cubic perovskite cesium magnesium fluoride by r²SCAN -> net magnetic moment 0.0 μB/atom